Computed values

According to DFT-LDA, monoclinic SnSiGeO6 [P2] has a formation energy from the elements of -2.15 eV atom⁻¹. At the DFT (PBE) level, monoclinic RuNiSi2 [P21] shows a formation energy from the elements of -0.60 eV atom⁻¹.